Simulation summary

According to LDA, Zr2TiCu3 (P4/mmm) has an electronic DOS in a window of about ±0.2 eV centered on the Fermi energy of 1.397 states/eV per atom and a largest local spin magnetic moment μ_spin of 0.002 μ_B.

According to revTPSS, FePdP (P4/nmm) has a reflectance (589 nm) of 47.07 %, a refractive index at a wavelength of 589 nm of 3.335, an Im(ñ) at 589 nm of 2.532, a refractive index at a wavelength of 193 nm of 2.033 and an Im(ñ) at 193 nm of 1.569.

According to r²SCAN, Ru3PtAl4 (Pmmm) has an electronic DOS in a window of about ±0.2 eV centered on the Fermi energy of 0.494 states/eV per atom.

At the PBEsol level, MnAu5 (Pmmn) shows a magnetization M of 0.71 Bohr magnetons per atom.

At the PBEsol level, Co4AsP3O4 (Cm) shows a heat of formation of -1.02 eV/atom.

According to PBEsol, MgHfTiO5 (Cmc2_1) (+2.4% biaxial strain in the (001) plane) has an atomic volume of 12.6 Å³ per atom.

According to HSE06, NbRhNi2 (P4/mmm) has an electronic DOS in a window of about ±0.2 eV centered on the Fermi energy of 0.201 states/eV per atom, a ⟨vF⟩ of 4.215 10⁵ m/s, an arithmetic mean of the Voigt and Reuss shear moduli of 122.6 GPa, a Young's modulus E in the Hill approximation of 315.5 GPa, an elastic stiffness constant C11 of 381.5 GPa and an elastic stiffness constant C12 of 207.2 GPa.

At the HSE06 level, Pb5Se5Te (C2/m) shows an electronic DOS in a window of about ±0.4 eV centered on the Fermi energy of 0.443 states/eV per atom.

According to LDA, Al2B4N3As3 (Amm2) has a calculated direct gap Eg,dir of 0.918 eV.

According to r²SCAN+rVV10, Ti4CuNi (P4/mmm) (at 4 GPa) has an atomic volume of 14.3 Å³ per atom.

According to PET-OMat-S (machine-learned potential), ordered Ga0.5Al1.5BN3 (P3m1) has a compression modulus of 217 GPa.

According to HSE06, Ta4IrMg3 (Pmmm) has an atomic volume of 17.5 Å³ per atom.

At the GW (G0W0@r²SCAN) level, C14H12O8S4 (P-1) (+3.6% uniaxial strain along [100], other dimensions held) shows a calculated band gap of 3.10 eV.

At the PBEsol level, Sc3TlO (Pm-3m) shows a Poisson's ratio (Voigt–Reuss–Hill average) of 0.237, a longitudinal sound speed in the polycrystalline material of 5.413 km s⁻¹, a vt (polycrystal) of 3.177 km s⁻¹ and a ΘD (elastic) of 407.5 K.

At the AM05 level, KBaBi (P-62m) shows a calculated direct gap Eg,dir of 0.230 eV.

At the HSE06 level, WAs (Pnma) (on the lattice of WP) shows a ΘD (elastic) of 430.8 K.

According to HSE06, Sr3Ga3Ge2TaO14 (P321) (+3% biaxial strain in the (0001) plane) has a lattice parameter a of 8.670 Å, a cell parameter along the c axis of 5.006 Å, a mass density of 5.209 g/cm³, an average distance from each atom to its closest neighbor of 1.897 Å, a minimum first-shell coordination distance d_min of Ge of 1.710 Å and a maximum first-shell bond length around germanium of 1.774 Å.

According to MACE-MPA-0 (machine-learned potential), HoNi3B2 (P6/mmm) (remark: not the ground state) has a heat of formation of -0.50 eV/atom.

According to MACE-MPA-0 (machine-learned potential), CrGaF6 (P-3) has a vt (polycrystal) of 3.503 km s⁻¹ and a ΘD (elastic) of 485.3 K.

At the PET-OMAD-S (machine-learned potential) level, PtAu8 (I4/mmm) shows an elastic stiffness constant C44 of 29.75 GPa, a Poisson's ratio (Voigt–Reuss–Hill average) of 0.437, a longitudinal sound speed in the polycrystalline material of 3.240 km s⁻¹, a vt (polycrystal) of 1.084 km s⁻¹ and a ΘD (elastic) of 143.7 K.

According to PBEsol, Fe2NiRhGe8 (Immm) has a mass density of 6.884 g/cm³, an average distance from each atom to its closest neighbor of 2.302 Å, a lattice parameter a of 6.152 Å, a length of lattice vector b of 8.178 Å, a cell parameter along the c axis of 8.193 Å and a ⟨d⟩ from the Rh site to its 6 NNs of 2.401 Å.

According to r²SCAN+D3(BJ), SbSe2 (P63/mmc) has a heat of formation of 0.02 eV/atom.

At the rev-vdW-DF2 level, IrSeF (P3m1) shows a lowest zone-centre optic mode frequency (negative when imaginary) of 185.2 1/cm.

According to PET-MAD-S 1.6 (machine-learned potential), Hf3Zr2TiCu6 (Cmm2) has a heat of formation of -0.14 eV/atom.